Simulation summary

According to rev-vdW-DF2//r2SCAN+rVV10, the reaction O-SiH3* + tBuOH → O-SiH2(OtBu)* + H2 (co-reactant's ligand exchange; following O-H* + SiH3(NiPr2) → O-SiH3* + HNiPr2; the grafted Si is bonded to one O of the surface) on α-cristobalite SiO2(101) with 4.9 single silanols per nm² (1.63 nm² cell) (remark: r2SCAN+rVV10 missed its lab check on barriers; a higher saddle may lie on the way) has an E(TS) − E(adsorbed reactants) of 1.53 eV, an E<sub>TS</sub> relative to the separated reactants of 0.61 eV and a reverse barrier height measured from the adsorbed product state of 1.99 eV.